Computed values

δ-YH2 (Fm-3m), r2SCAN structure by LAK => ballistic conductance per unit area across the (001) plane 0.457 ×10¹⁵ S/m², ballistic conductance per unit area across the (110) plane 0.494 ×10¹⁵ S/m², ballistic conductance per unit area across the (111) plane 0.524 ×10¹⁵ S/m²
rock salt titanium carbide, DFT-r2SCAN optimised crystal structure by r²SCAN => ballistic conductance per unit area across the (001) plane 0.303 ×10¹⁵ S/m², ballistic conductance per unit area across the (110) plane 0.319 ×10¹⁵ S/m², ballistic conductance per unit area across the (111) plane 0.333 ×10¹⁵ S/m²
Nb5Ga3 (I4/mcm), DFT-r2SCAN optimised crystal structure by HSE06 => ballistic conductance per unit area across the (001) plane 0.428 ×10¹⁵ S/m², ballistic conductance per unit area across the (100) plane 0.243 ×10¹⁵ S/m², ballistic conductance per unit area across the (110) plane 0.246 ×10¹⁵ S/m², ballistic conductance per unit area across the (101) plane 0.414 ×10¹⁵ S/m², ballistic conductance per unit area across the (111) plane 0.400 ×10¹⁵ S/m²
Ta3Ru5B2 (P4/mbm), DFT-r2SCAN optimised crystal structure by HSE06 => ballistic conductance per unit area across the (001) plane 0.346 ×10¹⁵ S/m², ballistic conductance per unit area across the (100) plane 0.0491 ×10¹⁵ S/m², ballistic conductance per unit area across the (110) plane 0.0541 ×10¹⁵ S/m², ballistic conductance per unit area across the (101) plane 0.330 ×10¹⁵ S/m², ballistic conductance per unit area across the (111) plane 0.316 ×10¹⁵ S/m²